Computed values

Sr5Ti2N6 (C2/c), O-for-N substitution, 8f site, fractional coordinates 0.06, 0.48, 0.38
functional: r2SCAN with HSE06 band edges
remark: further charges may be stable
(+/0) CTL below the CBM: 0.33 eV

Ag2BiSbSe4 (Imma), Te-for-Sb substitution
functional: HSE06
remark: further charges may be stable
(+/0) CTL above the VBM: 0.35 eV
(+/0) CTL below the CBM: 0.31 eV